Simulation summary

With ωB97M-V//ωB97X-D3(BJ), we obtain for gaseous NOI (name: iodooxonitrogen) a N 2p weight in the excess-electron MO of the fragmented anion of 62 %, an O 2p weight in the excess-electron MO of the fragmented anion of 37 % and an excess-electron orbital RMS radius, dissociated anion of 1.1 Å.